Simulation summary

O-site N with added H close to the a-Al₂O₃/a-InGaZn₄O₇ interface (2.2 Å into the amorphous InGaZn4O7 from interface 1) was studied in hybrid DFT (HSE06) (remark: one site in one model; includes a wider rearrangement of the stack; the passivant doesn't stay bonded at the defect; not checked against measurements), where its binding energy (positive if bound) relative to a free H atom (charge +3 before and after) equals 3.47 eV. a Si dangling bond (backed by three Si) with added H near the interface of HfO2/SiO2 on Si(001) (0.7 Å into the Si from interface 4, the lower (001) face of Si against SiO2) was studied in DFT (r2SCAN) (remark: one site in one model; a lower structure may be missing; the same calculation in HSE06 missed its lab check), where its binding energy (positive if bound) relative to a free H atom (charge 0 before and after) equals 3.32 eV, its binding energy (positive if bound) relative to a free H atom (Fermi level at the VBM of Si) equals 3.32 eV, its binding energy (positive if bound) relative to a free H atom (Fermi level at mid-gap of Si) equals 3.32 eV and its binding energy (positive if bound) relative to a free H atom (Fermi level at the CBM of Si) equals 3.09 eV. an interfacial N dangling bond backed by three Ga, with H added, in Si₃N₄/GaN(11̄00) (0.8 Å into the GaN from interface 1) was studied in DFT (r2SCAN) (remark: one site in one model; the carrier is trapped on other atoms nearby; a lower structure may be missing; not checked against measurements), where its binding energy (positive if bound) relative to a free H atom (charge 0 before and after) equals 4.57 eV, its binding energy (positive if bound) relative to a free H atom (Fermi level at the VBM of GaN) equals 4.57 eV and its binding energy (positive if bound) relative to a free H atom (Fermi level at mid-gap of GaN) equals 4.57 eV. B at the Si site with added H near the SiO₂/Si(001) interface, interface structure 2 (2.8 Å into the Si from interface 1) was studied in hybrid DFT (HSE06) (remark: one site in one model; includes a wider rearrangement of the stack; not checked against measurements), where its binding energy (positive if bound) relative to a free H atom (charge -1 before and after) equals 1.53 eV, its binding energy (positive if bound) relative to a free H atom (Fermi level at the VBM of Si) equals 2.51 eV, its binding energy (positive if bound) relative to a free H atom (Fermi level at mid-gap of Si) equals 1.95 eV and its binding energy (positive if bound) relative to a free H atom (Fermi level at the CBM of Si) equals 1.53 eV. a regular Si-Si bond with an added H atom near the SiO₂/Si₀.₇₅Ge₀.₂₅(001) interface, Si₀.₇₅Ge₀.₂₅ strained to Si (1.6 Å into the Si0.75Ge0.25 from interface 1) was studied in hybrid DFT (HSE06) (remark: one site in one model; its depth differs with its charge; not checked against measurements), where its binding energy (positive if bound) relative to a free H atom (charge 0 before and after) equals 0.92 eV and its binding energy (positive if bound) relative to a free H atom (Fermi level at the CBM of Si0.75Ge0.25) equals 1.30 eV. Within DFT (r2SCAN), a Si vacancy with added H near the interface of Si4O5N2 on Si(001) (3.4 Å into the Si from interface 1) (remark: one site in one model; a nearby site is lower; a lower state of another sort isn't counted; not checked against measurements) is found to have a binding energy (positive if bound) relative to a free H atom (charge +1 before and after) of 3.30 eV, a binding energy (positive if bound) relative to a free H atom (charge -1 before and after) of 3.29 eV, a binding energy (positive if bound) relative to a free H atom (charge -2 before and after) of 3.10 eV and a binding energy (positive if bound) relative to a free H atom (Fermi level at the CBM of Si) of 3.29 eV. Within HISS, a P vacancy with added H near the interface of Al₂O₃ on In-terminated InP(001) (2.0 Å into the InP from interface 1, the upper cation-terminated (001) face of InP against Al2O3) (remark: one site in one model; the passivant doesn't stay bonded at the defect; includes a wider rearrangement of the stack; its depth differs with its charge; not checked against measurements) is found to have a binding energy (positive if bound) relative to a free H atom (charge +2 before and after) of 3.28 eV and a binding energy (positive if bound) relative to a free H atom (Fermi level at the VBM of InP) of 2.55 eV. an O vacancy with added H near the interface of SiO2 on the polar faces of GaN (1.2 Å into the amorphous SiO2 from interface 1, the Ga face, (0001), of GaN against SiO2) was studied in HISS (remark: one site in one model; not checked against measurements), where its binding energy (positive if bound) relative to a free H atom (charge 0 before and after) equals 2.53 eV. Within DFT (r2SCAN), substitutional N on the O site plus added H near the a-SiO₂/a-InGaZnO₄ heterointerface (interface model 2) (3.5 Å into the amorphous InGaZnO4 from interface 2) (remark: one site in one model; the passivant doesn't stay bonded at the defect; not checked against measurements) is found to have a binding energy (positive if bound) relative to a free H atom (Fermi level at the VBM of amorphous InGaZnO4) of 4.62 eV. P on Si's site with added H near the interface of nitrided SiO2 on the polar faces of 4H-SiC (3.3 Å into the 4H-SiC from interface 1, the Si face, (0001), of 4H-SiC against nitrided SiO2) was studied in HISS (remark: one site in one model; the passivant doesn't stay bonded at the defect; not checked against measurements), where its binding energy (positive if bound) relative to a free H atom (charge 0 before and after) equals 2.35 eV and its binding energy (positive if bound) relative to a free H atom (Fermi level at the CBM of 4H-SiC) equals 2.06 eV. Within HISS, a Si vacancy with added H near the interface of pseudomorphic Si0.75Ge0.25 on Si(001) (3.4 Å into the Si0.75Ge0.25 from interface 1) (remark: one site in one model; not checked against measurements) is found to have a binding energy (positive if bound) relative to a free H atom (charge +1 before and after) of 3.22 eV, a binding energy (positive if bound) relative to a free H atom (charge -2 before and after) of 2.35 eV, a binding energy (positive if bound) relative to a free H atom (Fermi level at the VBM of Si0.75Ge0.25) of 3.22 eV and a binding energy (positive if bound) relative to a free H atom (Fermi level at the CBM of Si0.75Ge0.25) of 2.56 eV. an O vacancy with added H near the interface of Al2O3 on Ga-terminated GaAs(001) (0.1 Å into the amorphous Al2O3 from interface 1, the upper cation-terminated (001) face of GaAs against Al2O3) was studied in hybrid DFT (HSE06) (remark: one site in one model; includes a wider rearrangement of the stack; not checked against measurements), where its binding energy (positive if bound) relative to a free H atom (charge +1 before and after) equals 2.15 eV and its binding energy (positive if bound) relative to a free H atom (charge 0 before and after) equals 1.59 eV.